Crystal; Space group; Case; Functional; Remark; γ_surf [J/m2]; lab value
Zn3SeTe2; #9; (0 1 0) surface, d_slab = 6.3 Å; HISS+SOC; doubtful: it includes the strain energy of another functional's geometry; 0.37; -
Cs2CaCl2I2; #139; (1 0 0) surface, d_slab = 5.4 Å; HSE03; doubtful: it includes the strain energy of another functional's geometry; 0.16; -
LaZn2GaGe; #44; (1 0 0) surface, d_slab = 8.5 Å; r²SCAN; -; 1.01; -
Sr6SeTe5; #12; (0 1 0) surface, d_slab = 20.8 Å; GGA-PBEsol; -; 0.62; -
GaAl4P2Sb3; #8; (0 1 0) surface, d_slab = 6.2 Å; GGA-PBEsol; -; 0.71; -
ZrO2; C2/m; (010) surface, 7.4 Å film; PET-MAD-S 1.6 (machine-learned potential); -; 1.56; ZrO2 (phase not stated): mean surface energy = 0.6 J/m²
Si7C; #121; (1 0 0) surface, d_slab = 10.3 Å; MACE-MPA-0 (machine-learned potential); -; 1.36; -
ScAuGa; P63/mmc; (11-20) surface, 4.4 Å film; r²SCAN+SOC; doubtful: it includes the strain energy of another functional's geometry; 1.44; -